With DFT (PBEsol), we obtain for VPt4Si5 (space group P3m1) a heat of formation of -0.52 eV per atom.
Calculations on Mn2AlGa (space group P4/mmm) with DFT-LDA (remark: doubtful: it relaxed to a cell whose proportions differ from the given one's by over 8%) yield a heat of formation of -0.13 eV per atom.
With r2SCAN+D3(BJ), we obtain for C16H4F6P2S2 (space group P-1) a heat of formation of -0.35 eV per atom.
Calculations on PbSnSeTe (space group P2/m, No. 10) with DFT (PBEsol) yield a heat of formation of -0.37 eV per atom.
Calculations on PtRuF6 (space group P312, No. 149) with DFT (PBEsol) yield a heat of formation of -1.31 eV per atom.
Calculations on ordered LaAl0.25Ga0.75O3 (space group P-1, No. 2) with r2SCAN+rVV10 yield a heat of formation of -3.20 eV per atom.
Calculations on RbLiIrCl6 (space group P312, No. 149) with DFT (PBEsol) yield a heat of formation of -1.17 eV per atom.
Calculations on PbCd4Te5 (space group R3m, No. 160) with SevenNet-l3i5+D3(BJ) (machine-learned potential) yield a heat of formation of -0.31 eV per atom.
With PET-OMat-S (machine-learned potential), we obtain for ordered Fe3Ga0.5In0.5 (space group P4/mmm, No. 123) a heat of formation of 0.03 eV per atom.
With MS-PBEl, we obtain for Mg2Pt3Si (space group R-3m, No. 166) a heat of formation of -0.87 eV per atom.
With MACE-MPA-0 (machine-learned potential), we obtain for Ga4B3As7 (space group R3) a heat of formation of -0.03 eV per atom.
With MACE-MPA-0 (machine-learned potential), we obtain for CsReCl6 (space group R-3m, No. 166) a heat of formation of -1.16 eV per atom.
With r2SCAN meta-GGA, we obtain for GaBP2 (space group R3m) a heat of formation of -0.24 eV per atom.
Calculations on Sc4TiMnCu6 (space group P-3m1, No. 164) with DFT (PBEsol) yield a heat of formation of -0.14 eV per atom.
With r2SCAN+D3(BJ), we obtain for C10H12N4O5Te (space group P1, No. 1) a heat of formation of -0.37 eV per atom.
Calculations on LiK2F6 (space group P-62m) with PBEsol+D3(BJ) (remark: doubtful: it includes the strain energy of another functional's geometry) yield a heat of formation of -1.65 eV per atom.